TM gives Sc substituting for Ti in L12 TiIr3 (space group Pm-3m) (1 in 8) (remark: doubtful: it includes the strain energy of another functional's geometry) a substitution energy E_sub of 0.64 eV.
PET-OMAD-S (machine-learned potential) predicts that the Ag₅Pt₃(110) surface (space group #123) (4.0-Å-thick slab) has a specific surface energy of 1.50 J m⁻².
r2SCAN gives Sc2Cu4Al5Ga (space group Cmmm) a density of states N(E) averaged over approximately E_F ± 0.4 eV of 0.279 states/eV per atom and a ScCu₂Al₃–ScCu₂Ga₃ mixing energy (P6/mmm endmembers as reference) of -7.258 meV per atom.
HSE12+SOC predicts that the PtSi₂(010) surface (space group #58) (12.0-Å-thick slab) has a density of states N(E) averaged over approximately E_F ± 0.2 eV of 0.291 states/eV per atom.
HSE06 predicts that N substituting for S in Pd3Sn2S2 (space group I213) (1 in 8) has a density of states N(E) averaged over approximately E_F ± 0.4 eV of 0.265 states/eV per atom.
r2SCAN predicts that LiLaRhSi2 (space group F222) has a B_0 of 105 GPa.
HSE06 gives the (11-20) surface of Co2Ni7 (space group P-31m) (8.5 Å film) (remark: doubtful: the run may have ended in a false, metastable or unconverged electronic or spin state) a density of states N(E) averaged over approximately E_F ± 0.2 eV of 0.168 states/eV per atom, an electron spin polarization in an energy window around E_F of 16.22 % and a largest on-site spin moment of 2.107 μB.
r2SCAN predicts that neutral antisite Al on the Mg sublattice (Al_Mg) in Al₂MgSe₄ (space group #82) (calculated in a cell of 56 atoms) has a mean radial shift ⟨Δr⟩ of the defect's first neighbours (negative if inward) of -0.137 Å and a maximum displacement of a host atom from its unrelaxed position of 0.138 Å.
HSE06 gives the BeGeSb₂(110) surface (space group #122) (10.3-Å-thick slab) a calculated direct gap E_g,dir of 0.822 eV.
PBEsol predicts that Co substituting for Zn (Co_Zn) in Cu₂GeTe₄Zn (space group #82) (1 out of 4) (remark: doubtful) has a substitution energy E_sub of 1.12 eV.
LDA predicts that a neutral Zn-site vacancy (V_Zn) in F₆TiZn (space group #225) (supercell size: 32 atoms, reference: pure elements) (remark: doubtful: it includes the strain energy of another functional's geometry) has an E_form of 10.25 eV.
MS-PBEl gives a neutral Ta-site vacancy (V_Ta) in ordered Ta₀.₅Nb₀.₅N (space group #164) (supercell size: 36 atoms, reference: pure elements) (remark: doubtful: it includes the strain energy of another functional's geometry) an E_form of 2.50 eV.
MGGAC gives Fe substituting for Ge (6-fold site) in CaGe2O5 (space group Pbam) (1 in 8) a net spin magnetic moment per cell of 1.988 μB and a largest on-site spin moment of 1.815 μB.
r2SCAN+D4 gives the ordered Mg₀.₂₅Hg₀.₇₅Se₀.₂₅Te₀.₇₅(112̄0) surface (space group #160) (4.5-Å-thick slab) (remark: doubtful: it includes the strain energy of another functional's geometry) a specific surface energy of 0.24 J m⁻².
r2SCAN+rVV10 predicts that neutral antisite B on the Si sublattice (B_Si) in BFe₆Si₂ (space group #157) (calculated in a cell of 27 atoms) has a density of states N(E) averaged over approximately E_F ± 0.4 eV of 0.438 states/eV per atom, an electron spin polarization in an energy window around E_F of -53.45 %, a net spin magnetic moment per cell of 40.59 μB and a largest on-site spin moment of 2.587 μB.
HSE06 gives the ordered In₀.₇₅Al₀.₂₅P(112̄0) surface (space group #166) (3.8-Å-thick slab) an electron affinity χ of 4.47 eV.